First-principles data

When vacancies created by randomly removing Al atoms in RuAl (space group Pm-3m) (11.8 defects per 100 lattice sites, i.e. 24% of the Al sublattice) is calculated with r2SCAN on PBEsol geometries (remark: run without spin, though such a defect may be magnetic), the rough proportion of the projected density of states (PDOS) at the Fermi energy due to ruthenium is 100 % and the rough proportion of the projected density of states (PDOS) at the Fermi energy due to aluminum is 0.0 %.
We ran ωB97M-V//ωB97X-D3(BJ) on the decomposition of gaseous CH2FI⁻ (loosely associated fragments) into neutral CH2F and the I⁻ anion (remark: not checked against measurements) and found that its 0 K dissociation energy is 0.26 eV.
When Chevrel-phase TlMo6S8 (cell and coordinates from the r²SCAN meta-GGA) is calculated with PBEsol + Boltzmann transport with a constant relaxation time (remark: the same calculation in r2SCAN missed its lab check on Hall coefficients for a constant mean free path), the ordinary low-field Hall coefficient R_H for B ∥ a at 295 K (negative for electrons) is -7.02 ×10⁻¹⁰ m³/C, the low-field ordinary Hall coeff. (295 K, B ∥ c, n-type negative) is -4.90 ×10⁻¹⁰ m³/C and the low-field ordinary Hall constant at 295 K, averaged over field directions (positive if hole-like) is -6.31 ×10⁻¹⁰ m³/C.
We ran TASK on r2SCAN geometries on bulk GaAs (F-43m) in which 1.56% of the gallium sites are occupied by beryllium (impurity density 3.4×10²⁰ cm⁻³) (neutral dopants in a periodic supercell, undoped r2SCAN lattice parameters, without SOC) (remark: not checked against measurements) and found that its E_V − E_F is 0.149 eV and its depth of the Fermi level below the CBM is 1.699 eV.
We ran RPBE + dilute-defect thermodynamics with r2SCAN vibrations on a missing Si atom (VSi) in YSi (space group Cmcm) (remark: the same calculation in r2SCAN missed its lab check on diffusion in compounds) and found that its log₁₀ of the thermal-equilibrium defect concentration per lattice site at 400 °C at exact stoichiometry is -13.8, its base-10 logarithm of the equilibrium number of defects per lattice site at 400 °C in off-stoichiometric material with 0.2 at.% excess silicon is -20.8 and its base-10 logarithm of the equilibrium number of defects per lattice site at 400 °C in off-stoichiometric material with 0.2 at.% excess yttrium is -2.4.
We ran HISS on V_O near the a-HfO2/a-Al2O3 interface (1.9 Å into the amorphous Al2O3 from interface 1, total charge 0, reaction: the O vacancy + H2 → 2 H on its cations) (remark: one path at one site in one model; not checked against measurements) and found that its energy change from the isolated neutral site and gaseous H2 to the initial state is -0.14 eV, its apparent reaction barrier measured from the isolated neutral site and gaseous H2 is 0.87 eV and its energy change from the isolated neutral site and gaseous H2 to the final state is -1.39 eV.
We ran transition-state theory on rev-vdW-DF2//r2SCAN+rVV10 on the reaction ZrCl4 → ZrCl3* + Cl* at a full inhibitor layer of butanethiol (bound by BuSH → C4H9S* + ½ H2; 5.6 per nm²) on bare TiN(100) (1.78 nm² cell, gas at 10 Pa) (remark: not checked against measurements; from a constrained structure, not a true saddle; other bonds change too; the inhibitors move aside, over an unknown barrier; the reference layer relaxed to a lower form; the top may be a constrained point on the way into the layer; with estimated vibrations) and found that its log10 of the net turnover frequency in s⁻¹ at 150 °C, neglecting competing reactions is -34.9, its log10 of the net turnover frequency in s⁻¹ at 250 °C, neglecting competing reactions is -28.2 and its log10 of the net turnover frequency in s⁻¹ at 350 °C, neglecting competing reactions is -23.7.
When a gain peak (mostly the Si-H stretch of SiH bonded to Si) in the infrared difference spectrum (after less before, reacting groups only, field normal to the surface, 20 cm-1 line width) of the step Si2H5* → SiH* + SiH4(g) (at two bonded surface atoms (Si-Si2H5 and Si-H)) on H-terminated Si(110) (apart from the reaction site) (cell area 1.3 nm²) is calculated with r2SCAN+rVV10 (remark: the product may have lower forms), the band position (harmonic approximation) is 2094 cm^-1.